- NaCl-type holmium bismuthide, conduction electrons: r²SCAN + spin-orbit coupling (remark: The undoped crystal's own electrons and holes change the coefficient by 10 μV/K or more up to 10²¹ per cm³ at 300 K, up to 10²¹ at 600 K and up to 10²¹ at 900 K, and the second set's often at heavier doping and lower temperature too. Those values hang on the overlap, and on giving electrons and holes the same relaxation time. r2SCAN can close a real gap. In the DFT code and without spin-orbit coupling, HSE06 gives these bands no gap) peak thermoelectric power factor per relaxation time at 300 K 1.2 ×10¹⁰ W/(m K² s), peak thermoelectric power factor per relaxation time at 600 K 4.7 ×10¹⁰ W/(m K² s), peak thermoelectric power factor per relaxation time at 900 K 9.9 ×10¹⁰ W/(m K² s)